Relaxed structures from a DFT study of these cases, among others:
- initially bare cubic TaN(100), after adsorbing 1.3 O per nm²
- initially bare cubic TaN(100), after adsorbing 2.6 O per nm²
- the reaction 1/2 O2(g) → O(surface) on initially bare cubic TaN(100), after adsorbing 5.2 O per nm²
- the reaction O(g) → O(surface) on initially bare cubic TaN(100), after adsorbing 5.2 O per nm²
- the reaction H2O(g) → O(surface) + H2(g) on initially bare cubic TaN(100), after adsorbing 5.2 O per nm²
- the removal of one surface atom as Ta(g) on initially bare cubic TaN(100), after adsorbing 5.2 O per nm²
- the removal of one surface atom as TaO2(g) on initially bare cubic TaN(100), after adsorbing 5.2 O per nm²
- the removal of one surface atom as NO(g) on initially bare cubic TaN(100), after adsorbing 5.2 O per nm²

They can include metastable forms and reference structures, such as a clean host or a free molecule. Learned potentials proposed many of the starting structures, and made any amorphous part.

The surface at one coverage (N32OTa32), relaxed in r2SCAN+rVV10 with the first 32 atoms held:
65
Lattice="8.7743 0 0 0 8.7743 0 0 0 26" pbc="T T F"
N 0 0 2
Ta 2.194 0 2
N 4.387 0 2
Ta 6.581 0 2
Ta 0 2.194 2
N 2.194 2.194 2
Ta 4.387 2.194 2
N 6.581 2.194 2
N 0 4.387 2
Ta 2.194 4.387 2
N 4.387 4.387 2
Ta 6.581 4.387 2
Ta 0 6.581 2
N 2.194 6.581 2
Ta 4.387 6.581 2
N 6.581 6.581 2
Ta 0 0 4.194
N 2.194 0 4.194
Ta 4.387 0 4.194
N 6.581 0 4.194
N 0 2.194 4.194
Ta 2.194 2.194 4.194
N 4.387 2.194 4.194
Ta 6.581 2.194 4.194
Ta 0 4.387 4.194
N 2.194 4.387 4.194
Ta 4.387 4.387 4.194
N 6.581 4.387 4.194
N 0 6.581 4.194
Ta 2.194 6.581 4.194
N 4.387 6.581 4.194
Ta 6.581 6.581 4.194
N 0.133 0.13 6.376
N 4.522 0.158 6.379
N 6.475 2.07 6.369
Ta 4.271 2.343 6.446
Ta 2.345 4.275 6.444
N 0.163 4.519 6.378
N 4.547 4.543 6.36
N 2.064 6.479 6.367
N 6.456 6.461 6.392
N 2.109 2.114 6.455
Ta 8.701 2.317 6.465
Ta 6.72 4.283 6.458
Ta 4.279 6.717 6.457
Ta 8.669 6.694 6.457
Ta 2.318 8.704 6.468
Ta 6.696 8.672 6.458
Ta 6.602 2.216 8.43
Ta 4.372 4.366 8.412
Ta 8.724 4.402 8.43
Ta 2.212 6.61 8.43
Ta 4.401 8.732 8.431
Ta 8.735 8.738 8.435
Ta 6.593 6.6 8.451
N 2.166 4.366 8.65
N 2.199 0.045 8.688
N 0.039 2.201 8.684
N 4.363 2.166 8.656
N 6.574 0.027 8.797
N 6.562 4.406 8.791
N 0.022 6.575 8.794
N 4.4 6.562 8.786
Ta 2.2 2.202 9.135
O 2.213 2.22 10.855

The surface at one coverage (N32O2Ta32, net moment 0.4 μB), relaxed in r2SCAN+rVV10 with the first 32 atoms held:
66
Lattice="8.7743 0 0 0 8.7743 0 0 0 26" pbc="T T F"
N 0 0 2
Ta 2.194 0 2
N 4.387 0 2
Ta 6.581 0 2
Ta 0 2.194 2
N 2.194 2.194 2
Ta 4.387 2.194 2
N 6.581 2.194 2
N 0 4.387 2
Ta 2.194 4.387 2
N 4.387 4.387 2
Ta 6.581 4.387 2
Ta 0 6.581 2
N 2.194 6.581 2
Ta 4.387 6.581 2
N 6.581 6.581 2
Ta 0 0 4.194
N 2.194 0 4.194
Ta 4.387 0 4.194
N 6.581 0 4.194
N 0 2.194 4.194
Ta 2.194 2.194 4.194
N 4.387 2.194 4.194
Ta 6.581 2.194 4.194
Ta 0 4.387 4.194
N 2.194 4.387 4.194
Ta 4.387 4.387 4.194
N 6.581 4.387 4.194
N 0 6.581 4.194
Ta 2.194 6.581 4.194
N 4.387 6.581 4.194
Ta 6.581 6.581 4.194
Ta 6.47 0.174 6.438
Ta 0.132 2.099 6.448
Ta 4.533 2.136 6.435
N 2.344 2.344 6.371
N 6.736 2.382 6.358
N 8.674 4.271 6.37
Ta 6.471 4.56 6.441
Ta 0.131 6.487 6.447
Ta 4.533 6.522 6.434
N 2.343 6.731 6.372
N 6.734 6.769 6.359
N 8.674 8.658 6.371
Ta 2.132 0.133 6.483
N 4.312 4.339 6.467
Ta 2.131 4.521 6.479
N 4.312 8.727 6.467
Ta 0.045 0.017 8.432
Ta 2.163 2.183 8.428
Ta 6.577 2.151 8.406
Ta 0.045 4.405 8.432
Ta 6.577 6.535 8.407
Ta 2.163 6.573 8.429
N 4.38 2.202 8.611
N 6.577 4.355 8.64
N 4.381 6.589 8.611
N 6.579 8.742 8.633
N 2.241 0.008 8.712
N 2.239 4.395 8.704
N 8.769 2.221 8.778
N 8.768 6.608 8.78
Ta 4.409 0.013 9.111
Ta 4.401 4.4 9.111
O 4.46 0.015 10.824
O 4.421 4.399 10.825

The surface at one coverage (N32O4Ta32, net moment 1.2 μB), relaxed in r2SCAN+rVV10 with the first 32 atoms held:
68
Lattice="8.7743 0 0 0 8.7743 0 0 0 26" pbc="T T F"
N 0 0 2
Ta 2.194 0 2
N 4.387 0 2
Ta 6.581 0 2
Ta 0 2.194 2
N 2.194 2.194 2
Ta 4.387 2.194 2
N 6.581 2.194 2
N 0 4.387 2
Ta 2.194 4.387 2
N 4.387 4.387 2
Ta 6.581 4.387 2
Ta 0 6.581 2
N 2.194 6.581 2
Ta 4.387 6.581 2
N 6.581 6.581 2
Ta 0 0 4.194
N 2.194 0 4.194
Ta 4.387 0 4.194
N 6.581 0 4.194
N 0 2.194 4.194
Ta 2.194 2.194 4.194
N 4.387 2.194 4.194
Ta 6.581 2.194 4.194
Ta 0 4.387 4.194
N 2.194 4.387 4.194
Ta 4.387 4.387 4.194
N 6.581 4.387 4.194
N 0 6.581 4.194
Ta 2.194 6.581 4.194
N 4.387 6.581 4.194
Ta 6.581 6.581 4.194
N 6.454 2.057 6.333
N 4.505 4.443 6.303
N 0.139 4.522 6.334
N 6.533 6.466 6.302
Ta 2.175 0.022 6.419
N 4.394 0.016 6.415
N 0.043 0.127 6.442
N 2.074 2.153 6.441
N 2.186 6.577 6.414
Ta 4.211 2.327 6.499
Ta 8.71 2.266 6.476
Ta 6.617 4.353 6.47
Ta 8.647 6.764 6.498
Ta 2.356 4.291 6.566
Ta 6.68 8.616 6.567
Ta 4.438 6.538 6.661
Ta 6.555 2.355 8.354
Ta 8.62 4.418 8.354
N 2.243 8.728 8.497
N 4.475 1.971 8.557
N 0.226 6.499 8.556
Ta 2.463 6.481 8.584
Ta 4.493 8.508 8.585
N 6.537 0.292 8.672
N 8.676 2.298 8.66
N 1.909 4.437 8.674
N 6.519 4.457 8.687
Ta 3.401 3.381 9.383
Ta 7.586 7.571 9.381
Ta 1.108 1.087 9.572
Ta 5.23 5.744 9.851
N 3.834 7.135 9.938
O 2.244 2.264 10.494
O 8.703 8.727 10.494
O 4.466 4.207 10.72
O 6.758 6.516 10.727

The surface at one coverage (N32O4Ta32, net moment 1.7 μB), relaxed in r2SCAN+rVV10 with the first 32 atoms held:
68
Lattice="8.7743 0 0 0 8.7743 0 0 0 26" pbc="T T F"
N 0 0 2
Ta 2.194 0 2
N 4.387 0 2
Ta 6.581 0 2
Ta 0 2.194 2
N 2.194 2.194 2
Ta 4.387 2.194 2
N 6.581 2.194 2
N 0 4.387 2
Ta 2.194 4.387 2
N 4.387 4.387 2
Ta 6.581 4.387 2
Ta 0 6.581 2
N 2.194 6.581 2
Ta 4.387 6.581 2
N 6.581 6.581 2
Ta 0 0 4.194
N 2.194 0 4.194
Ta 4.387 0 4.194
N 6.581 0 4.194
N 0 2.194 4.194
Ta 2.194 2.194 4.194
N 4.387 2.194 4.194
Ta 6.581 2.194 4.194
Ta 0 4.387 4.194
N 2.194 4.387 4.194
Ta 4.387 4.387 4.194
N 6.581 4.387 4.194
N 0 6.581 4.194
Ta 2.194 6.581 4.194
N 4.387 6.581 4.194
Ta 6.581 6.581 4.194
N 4.377 4.275 6.269
N 4.364 8.499 6.333
Ta 2.195 0.022 6.42
N 8.733 0.014 6.372
Ta 4.48 2.09 6.393
N 6.711 2.313 6.39
N 8.75 4.441 6.426
N 2.242 6.527 6.382
N 6.6 6.649 6.404
Ta 0.02 6.682 6.383
Ta 6.507 0.065 6.518
Ta 2.244 4.279 6.547
Ta 6.463 4.499 6.537
Ta 0.16 2.164 6.585
Ta 4.426 6.337 6.844
N 1.606 2.865 7.991
Ta 4.315 0.246 8.382
Ta 6.854 2.224 8.534
N 4.573 2.28 8.537
N 6.807 4.366 8.531
N 0.021 6.539 8.453
Ta 2.203 6.471 8.549
N 2.213 8.697 8.491
Ta 0.16 4.318 8.644
N 6.474 0.1 8.7
N 4.266 6.947 8.909
Ta 3.039 3.463 9.444
Ta 1.031 1.419 9.47
Ta 5.488 5.506 9.485
Ta 7.764 7.733 9.578
N 8.294 2.63 9.827
N 1.815 4.996 9.8
O 4.488 4.337 10.472
O 0.216 8.732 10.536
O 2.364 2.145 10.635
O 6.692 6.558 10.582

The surface at one coverage (N32O6Ta32, net moment 1.3 μB), relaxed in r2SCAN+rVV10 with the first 32 atoms held:
70
Lattice="8.7743 0 0 0 8.7743 0 0 0 26" pbc="T T F"
N 0 0 2
Ta 2.194 0 2
N 4.387 0 2
Ta 6.581 0 2
Ta 0 2.194 2
N 2.194 2.194 2
Ta 4.387 2.194 2
N 6.581 2.194 2
N 0 4.387 2
Ta 2.194 4.387 2
N 4.387 4.387 2
Ta 6.581 4.387 2
Ta 0 6.581 2
N 2.194 6.581 2
Ta 4.387 6.581 2
N 6.581 6.581 2
Ta 0 0 4.194
N 2.194 0 4.194
Ta 4.387 0 4.194
N 6.581 0 4.194
N 0 2.194 4.194
Ta 2.194 2.194 4.194
N 4.387 2.194 4.194
Ta 6.581 2.194 4.194
Ta 0 4.387 4.194
N 2.194 4.387 4.194
Ta 4.387 4.387 4.194
N 6.581 4.387 4.194
N 0 6.581 4.194
Ta 2.194 6.581 4.194
N 4.387 6.581 4.194
Ta 6.581 6.581 4.194
N 4.388 0.165 6.341
N 2.193 2.029 6.341
N 0.068 4.457 6.323
N 6.513 6.511 6.323
N 0.017 0.041 6.409
N 6.565 2.153 6.409
N 4.452 4.509 6.414
N 2.129 6.46 6.414
Ta 8.752 2.245 6.543
Ta 4.397 2.375 6.541
Ta 2.299 4.289 6.482
Ta 6.613 4.299 6.549
Ta 4.282 6.679 6.482
Ta 8.742 6.67 6.549
Ta 2.184 8.593 6.54
Ta 6.604 8.724 6.543
Ta 4.371 0.013 8.375
Ta 2.21 2.181 8.375
N 2.323 0.126 8.505
N 4.258 2.068 8.505
Ta 8.75 4.343 8.478
Ta 6.605 6.626 8.478
N 6.521 4.376 8.572
N 0.059 6.592 8.572
N 6.529 0.018 8.725
N 0.052 2.176 8.725
N 2.175 4.35 8.658
N 4.406 6.618 8.659
Ta 7.678 1.097 9.831
Ta 3.291 5.484 9.756
Ta 6.51 4.32 10.444
Ta 0.071 6.647 10.444
O 8.564 4.611 10.629
O 6.791 6.357 10.628
O 4.582 4.561 10.796
O 1.999 6.407 10.797
O 6.75 2.411 10.851
O 8.605 8.556 10.85

The surface at one coverage (N32O6Ta32, net moment 1 μB), relaxed in r2SCAN+rVV10 with the first 32 atoms held:
70
Lattice="8.7743 0 0 0 8.7743 0 0 0 26" pbc="T T F"
N 0 0 2
Ta 2.194 0 2
N 4.387 0 2
Ta 6.581 0 2
Ta 0 2.194 2
N 2.194 2.194 2
Ta 4.387 2.194 2
N 6.581 2.194 2
N 0 4.387 2
Ta 2.194 4.387 2
N 4.387 4.387 2
Ta 6.581 4.387 2
Ta 0 6.581 2
N 2.194 6.581 2
Ta 4.387 6.581 2
N 6.581 6.581 2
Ta 0 0 4.194
N 2.194 0 4.194
Ta 4.387 0 4.194
N 6.581 0 4.194
N 0 2.194 4.194
Ta 2.194 2.194 4.194
N 4.387 2.194 4.194
Ta 6.581 2.194 4.194
Ta 0 4.387 4.194
N 2.194 4.387 4.194
Ta 4.387 4.387 4.194
N 6.581 4.387 4.194
N 0 6.581 4.194
Ta 2.194 6.581 4.194
N 4.387 6.581 4.194
Ta 6.581 6.581 4.194
Ta 6.72 0.159 6.447
N 2.139 2.245 6.408
N 4.466 4.227 6.4
N 0.092 4.296 6.353
Ta 6.655 4.492 6.402
Ta 4.244 6.449 6.419
N 2.138 6.65 6.401
N 6.524 6.734 6.368
N 4.499 8.631 6.354
N 0.094 8.715 6.41
Ta 4.258 2.057 6.474
Ta 8.742 2.068 6.469
N 6.523 2.36 6.46
Ta 2.275 4.473 6.516
Ta 0.038 6.546 6.478
Ta 2.256 0.073 6.571
Ta 6.585 6.621 8.382
Ta 4.358 8.643 8.388
N 4.532 2.137 8.495
N 8.747 2.288 8.51
Ta 8.614 4.557 8.482
N 2.199 4.44 8.559
N 6.58 4.395 8.621
Ta 4.536 4.556 8.572
N 4.431 6.605 8.607
N 2.304 8.665 8.63
N 6.513 8.732 8.631
Ta 6.524 1.952 8.654
N 8.708 6.692 8.655
Ta 1.167 7.679 9.783
Ta 0.146 2.179 10.409
O 0.123 4.249 10.481
O 4.14 4.397 10.52
Ta 2.261 4.465 10.464
O 7.028 2.154 10.559
O 0.348 0.26 10.793
O 1.987 6.376 10.886
O 1.906 2.689 11.142

The surface at one coverage (N32O8Ta32, net moment 1 μB), relaxed in r2SCAN+rVV10 with the first 32 atoms held:
72
Lattice="8.7743 0 0 0 8.7743 0 0 0 26" pbc="T T F"
N 0 0 2
Ta 2.194 0 2
N 4.387 0 2
Ta 6.581 0 2
Ta 0 2.194 2
N 2.194 2.194 2
Ta 4.387 2.194 2
N 6.581 2.194 2
N 0 4.387 2
Ta 2.194 4.387 2
N 4.387 4.387 2
Ta 6.581 4.387 2
Ta 0 6.581 2
N 2.194 6.581 2
Ta 4.387 6.581 2
N 6.581 6.581 2
Ta 0 0 4.194
N 2.194 0 4.194
Ta 4.387 0 4.194
N 6.581 0 4.194
N 0 2.194 4.194
Ta 2.194 2.194 4.194
N 4.387 2.194 4.194
Ta 6.581 2.194 4.194
Ta 0 4.387 4.194
N 2.194 4.387 4.194
Ta 4.387 4.387 4.194
N 6.581 4.387 4.194
N 0 6.581 4.194
Ta 2.194 6.581 4.194
N 4.387 6.581 4.194
Ta 6.581 6.581 4.194
N 8.755 0.003 6.25
N 2.19 2.213 6.251
N 4.367 4.39 6.25
N 6.578 6.601 6.25
N 4.379 0.015 6.376
N 6.566 2.201 6.376
N 8.766 4.403 6.376
N 2.178 6.589 6.375
Ta 2.164 0.029 6.931
Ta 4.353 2.227 6.933
Ta 6.551 4.417 6.93
Ta 8.74 6.615 6.933
Ta 0.04 2.154 7.046
Ta 2.27 4.31 7.031
Ta 4.427 6.541 7.046
Ta 6.657 8.697 7.031
N 7.679 1.004 8.519
N 1.189 3.29 8.519
N 3.292 5.391 8.519
N 5.576 7.677 8.519
N 4.72 1.86 8.99
N 6.866 4.102 9.013
N 0.333 6.247 8.989
N 2.479 8.489 9.013
Ta 2.578 1.816 9.217
Ta 4.764 4.002 9.217
Ta 6.966 6.203 9.217
Ta 0.377 8.389 9.217
Ta 8.211 2.756 9.709
Ta 3.824 7.144 9.708
Ta 6.002 0.578 9.98
Ta 1.614 4.965 9.982
O 0.872 1.321 10.278
O 3.084 3.497 10.32
O 5.259 5.708 10.278
O 7.472 7.883 10.32
O 6.852 1.937 10.965
O 0.255 4.117 10.966
O 2.464 6.324 10.965
O 4.643 8.503 10.965

The surface at one coverage (N32O12Ta32, net moment 0.9 μB), relaxed in r2SCAN+rVV10 with the first 32 atoms held:
76
Lattice="8.7743 0 0 0 8.7743 0 0 0 26" pbc="T T F"
N 0 0 2
Ta 2.194 0 2
N 4.387 0 2
Ta 6.581 0 2
Ta 0 2.194 2
N 2.194 2.194 2
Ta 4.387 2.194 2
N 6.581 2.194 2
N 0 4.387 2
Ta 2.194 4.387 2
N 4.387 4.387 2
Ta 6.581 4.387 2
Ta 0 6.581 2
N 2.194 6.581 2
Ta 4.387 6.581 2
N 6.581 6.581 2
Ta 0 0 4.194
N 2.194 0 4.194
Ta 4.387 0 4.194
N 6.581 0 4.194
N 0 2.194 4.194
Ta 2.194 2.194 4.194
N 4.387 2.194 4.194
Ta 6.581 2.194 4.194
Ta 0 4.387 4.194
N 2.194 4.387 4.194
Ta 4.387 4.387 4.194
N 6.581 4.387 4.194
N 0 6.581 4.194
Ta 2.194 6.581 4.194
N 4.387 6.581 4.194
Ta 6.581 6.581 4.194
N 0.018 0.018 6.306
N 4.356 0.013 6.268
N 2.176 2.176 6.306
N 6.612 2.181 6.268
N 4.288 4.288 6.253
N 0.013 4.356 6.268
N 2.181 6.612 6.268
N 6.68 6.68 6.253
Ta 2.181 0.013 7.025
Ta 6.585 0.014 7.038
Ta 0.013 2.181 7.025
Ta 4.383 2.18 7.038
Ta 6.686 4.282 7.01
Ta 2.18 4.382 7.038
Ta 0.014 6.585 7.038
Ta 4.282 6.686 7.01
O 5.484 5.484 8.153
N 3.315 1.004 8.501
N 7.653 1.19 8.501
N 5.596 3.063 8.491
N 1.004 3.315 8.501
N 7.905 5.372 8.491
N 3.063 5.596 8.491
N 1.19 7.653 8.501
N 5.372 7.905 8.491
Ta 5.484 1.097 9.63
Ta 7.615 3.353 9.642
Ta 4.401 4.401 9.618
Ta 1.097 5.484 9.63
Ta 6.567 6.567 9.618
Ta 3.353 7.615 9.642
Ta 2.282 2.282 9.667
Ta 8.685 8.685 9.667
O 4.16 2.54 10.395
O 2.54 4.16 10.395
O 6.3 4.667 10.403
O 4.667 6.3 10.403
O 8.428 6.808 10.395
O 6.808 8.428 10.395
O 1.097 1.097 10.607
O 4.188 0.091 10.787
O 6.779 2.102 10.787
O 0.091 4.188 10.787
O 2.102 6.779 10.787

The surface at one coverage (N32O16Ta32, net moment 1 μB), relaxed in r2SCAN+rVV10 with the first 32 atoms held:
80
Lattice="8.7743 0 0 0 8.7743 0 0 0 26" pbc="T T F"
N 0 0 2
Ta 2.194 0 2
N 4.387 0 2
Ta 6.581 0 2
Ta 0 2.194 2
N 2.194 2.194 2
Ta 4.387 2.194 2
N 6.581 2.194 2
N 0 4.387 2
Ta 2.194 4.387 2
N 4.387 4.387 2
Ta 6.581 4.387 2
Ta 0 6.581 2
N 2.194 6.581 2
Ta 4.387 6.581 2
N 6.581 6.581 2
Ta 0 0 4.194
N 2.194 0 4.194
Ta 4.387 0 4.194
N 6.581 0 4.194
N 0 2.194 4.194
Ta 2.194 2.194 4.194
N 4.387 2.194 4.194
Ta 6.581 2.194 4.194
Ta 0 4.387 4.194
N 2.194 4.387 4.194
Ta 4.387 4.387 4.194
N 6.581 4.387 4.194
N 0 6.581 4.194
Ta 2.194 6.581 4.194
N 4.387 6.581 4.194
Ta 6.581 6.581 4.194
O 0.007 8.758 6.145
O 4.393 0.013 6.152
O 2.204 2.22 6.162
O 6.559 2.209 6.161
O 4.37 4.364 6.156
O 8.762 4.421 6.175
O 2.168 6.555 6.166
O 6.587 6.557 6.157
Ta 8.746 0.066 8.021
Ta 2.067 2.076 7.982
Ta 6.621 2.076 7.999
Ta 8.758 4.294 8.047
Ta 4.345 4.523 7.989
Ta 2.214 6.681 8.009
Ta 6.487 6.7 7.971
Ta 4.351 8.692 8.032
N 8.744 2.182 8.114
N 4.359 6.589 8.113
N 2.197 8.769 8.092
N 6.582 8.771 8.091
N 4.395 2.173 8.283
N 2.177 4.378 8.291
N 6.525 4.371 8.272
N 8.747 6.62 8.254
N 8.688 4.581 10.136
N 0.07 8.65 10.149
N 4.455 0.07 10.162
N 6.552 2.25 10.207
N 4.364 4.337 10.187
N 2.118 6.47 10.205
N 2.189 2.196 10.252
N 6.6 6.517 10.294
Ta 4.3 2.189 10.416
Ta 2.333 4.254 10.435
Ta 6.419 4.41 10.384
Ta 8.642 6.564 10.419
Ta 1.072 0.97 11.304
Ta 5.445 7.772 11.328
Ta 6.751 2.044 12.069
Ta 2.333 6.709 12.055
O 4.784 2.066 12.25
O 6.662 3.97 12.246
O 2.321 4.774 12.267
O 0.386 6.694 12.255
O 2.182 8.677 12.341
O 6.537 0.078 12.374
O 8.663 1.899 12.428
O 4.257 6.838 12.438
